[r²SCAN+rVV10] C6H8N3O9PPb (P-1): shortest O–H distance = 1.01 angstrom, shortest N–H distance = 1.05 angstrom, shortest C–H distance = 1.08 angstrom, shortest O–N distance = 1.23 angstrom, shortest C–N distance = 1.34 angstrom, shortest P–O distance = 1.50 angstrom
[r²SCAN+rVV10] La₄P₃Cl (Cmmm): shortest La–P distance = 2.92 angstrom, shortest La–Cl distance = 3.07 angstrom
[r²SCAN+rVV10] cesium actinium neptunium telluride (Cs₃AcNp₂Te₆) (C2/m): shortest Np–Te distance = 3.19 angstrom, shortest Ac–Te distance = 3.32 angstrom, shortest Cs–Te distance = 3.75 angstrom
[r2SCAN meta-GGA] potassium strontium osmium oxide (K₂SrOsO₆) (I4/m): shortest Os–O distance = 1.85 angstrom, shortest Sr–O distance = 2.44 angstrom, shortest K–O distance = 2.85 angstrom
[r2SCAN meta-GGA] bismuth orthoborate (R3m): shortest B–O distance = 1.37 angstrom, shortest Bi–O distance = 2.18 angstrom
[r2SCAN meta-GGA] OsSbAs (Pmn2₁): shortest Os–As distance = 2.48 angstrom, shortest Os–Sb distance = 2.62 angstrom
[r2SCAN meta-GGA] Cu2Sb (P4/nmm): d_NN(Cu–Cu) = 2.57 angstrom, shortest Cu–Sb distance = 2.64 angstrom
[r2SCAN meta-GGA] La₃NiSn₇ intermetallic (Amm2): shortest Ni–Sn distance = 2.52 angstrom, d_NN(Sn–Sn) = 2.94 angstrom, shortest La–Sn distance = 3.26 angstrom